DFT results

O_i defect in amorphous In-Ga-Zn oxide, cation ratio In:Ga:Zn = 5:1:3, at a site where it rests at charge 0 as a peroxide ion, with O bonded to Ga at 1.87 Å, In at 2.20 Å, and O bonded to Zn at 1.98 Å, Zn at 2.07 Å, Fermi level at the conduction band minimum, against ½O2 by HISS (remark: a learned potential made the glass; not checked against measurements, and a related check on crystals missed; one site in one model) -> formation energy (charge 0) 1.01 eV, formation energy (charge -2) -0.88 eV
amorphous indium gallium oxide (3:1 In:Ga) with one O replaced by Cl, site: O, original coordination: 2 Ga (1.89, 1.98 Å) + 2 In (2.15, 2.45 Å), Fermi level: CBM, reference states: ½Cl$_2$ and ½O$_2$ by HISS (remark: a learned potential made the glass; not checked against measurements; one site in one model) -> formation energy (charge +1) 2.63 eV